Crystal & Space group & Case & Functional & Remark & Energy of formation [eV] \\
\hline
Cd1 S2 Zn1 & P-4m2, tetragonal & neutral antisite Zn on the Cd sublattice, 32-atom supercell, elemental reference states & PBEsol & doubtful: it includes the strain energy of another functional's geometry & -0.26 \\
HZO & Pc, monoclinic & neutral native O interstitial, 24-atom supercell, elemental reference states & PBE & - & 1.65 \\
Ga1 In1 Te2 & P-6m2, hexagonal & neutral Ga-site vacancy, 32-atom supercell, elemental reference states & MACE-MPA-0+D3(BJ) (machine-learned potential) & - & 1.53 \\
Al1 Ga2 In1 P4 & Amm2, orthorhombic & neutral antisite Al on the In sublattice, 32-atom supercell, elemental reference states & MACE-MPA-0 (machine-learned potential) & - & -1.01 \\